Computed values

r2SCAN run on Ba2CePtO6 in Fm-3m, no. 225 finished: net magnetization = 0.0 Bohr magnetons per atom
r2SCAN run on KNa2PO4 in Pna21, no. 33 finished: net magnetization = 0.0 Bohr magnetons per atom
HSE06+D3 run on Sc2SiI2 in R-3m, no. 166 finished: net magnetization = 0.0 Bohr magnetons per atom
r2SCAN run on Sc3BN in R-3m (remark: the magnetic order is undecided) finished: net magnetization = 0.0 Bohr magnetons per atom
r2SCAN+rVV10 run on hexagonal GaTe finished: net magnetization = 0.0 Bohr magnetons per atom
HSE06 run on Pb2ZrO4 in Ccce finished: net magnetization = 0.0 Bohr magnetons per atom
r2SCAN+U run on BaTiV2O6 in Cmc21 finished: net magnetization = 0.0 Bohr magnetons per atom
r2SCAN run on Ti2NiSi2 in C2/m finished: net magnetization = 0.0 Bohr magnetons per atom
HSE06+D3 run on Cs2S in Fm-3m finished: net magnetization = 0.0 Bohr magnetons per atom
r2SCAN run on AgCu2PSe4 in I-42m, no. 121 finished: net magnetization = 0.0 Bohr magnetons per atom
r2SCAN run on VReB2 in Amm2, no. 38 finished: net magnetization = 0.0 Bohr magnetons per atom
r2SCAN run on Ti2NbVW2Zn in I4mm, no. 107 finished: net magnetization = 0.0 Bohr magnetons per atom
r2SCAN run on KTlRe2O8 in Pmn21, no. 31 finished: net magnetization = 0.0 Bohr magnetons per atom
HSEsol run on ScP in F-43m finished: net magnetization = 0.0 Bohr magnetons per atom
HSE06 run on ZnSnTe2 in R3m finished: net magnetization = 0.0 Bohr magnetons per atom
PBEsol run on Sc3GaO in Pm-3m finished: net magnetization = 0.0 Bohr magnetons per atom